Within PBEsol, Mo transport along the (11-21)/[1-100] symmetric tilt grain boundary in hexagonal close-packed Ru (remark: the same calculation in r2SCAN missed its lab check) is found to have an energy difference between substitutional Mo and the most stable state of Mo there of 0.00 eV and a relative energy of the substitutional Mo–vacancy pair on Ru sites, referenced to the most stable Mo state there of 1.95 eV.
Mo diffusion along the coincidence interface of Ir(111) with Si-terminated 3C-SiC(111) (near-coincidence 4:3 cell, rotated through 30°, SiC layer under 1.9% and 1.9% in-plane strain) was studied in r2SCAN (remark: this method missed its lab check; an idealized interface), where its energy difference between substitutional Mo and the most stable state of Mo there equals 0.00 eV and its relative energy of the substitutional Mo–vacancy pair on Ir sites, referenced to the most stable Mo state there equals 1.14 eV.
molybdenum diffusion along the Σ=5 (001) twist boundary of face-centred cubic Rh was studied in PBEsol (remark: the same calculation in r2SCAN missed its lab check), where its energy difference between substitutional Mo and the most stable state of Mo there equals 0.00 eV, its relative energy of the substitutional Mo–vacancy pair on Rh sites, referenced to the most stable Mo state there equals 1.43 eV and its energy penalty for Mo as an interstitial or interstitialcy relative to its most stable state there equals 1.90 eV.